DFT results

LiAgSO4 (space group I-4, no. 82) | MACE-MPA-0 (machine-learned potential) | bulk modulus K: 40 GPa